Simulation summary

formula & space group & case & method & result \\
\hline
Ag$_{8}$Au$_{3}$ (100) surface & C2/m & 13.1 Å thick film & r2SCAN & vacuum work function 4.30 eV \\
Ge$_{2}$MoTi$_{2}$ & P4/mbm & - & HSE06 & electronic density of states near the Fermi level (within about 0.2 eV) 0.265 states/eV per atom \\
Pd$_{7}$Te & Fm$\bar{3}$m & - & SCAN & electronic density of states near the Fermi level (within about 0.4 eV) 1.212 states/eV per atom \\
Al$_{5}$NiSc & P4/mmm & - & PET-OMat-S (machine-learned potential) & volume 16.3 Å³ per atom \\
AuRu$_{2}$Y$_{3}$ (110) surface & P4/mmm & 9.6 Å thick film & HSE06 & electronic density of states near the Fermi level (within about 0.2 eV) 0.605 states/eV per atom \\
Cd$_{8}$O$_{3}$S$_{2}$SeTe$_{2}$ & Pmm2 & - & HSE06 & calculated band gap E$_{g}$ 0.00 eV \\
Ag$_{4}$La$_{5}$Y (110) surface & P4/mmm & 10.6 Å thick film & PBEsol & electronic density of states near the Fermi level (within about 0.2 eV) 1.255 states/eV per atom \\
AsGa$_{3}$In$_{3}$P$_{2}$Sb$_{3}$ & P1 & - & PBEsol & enthalpy of formation -0.13 eV per atom \\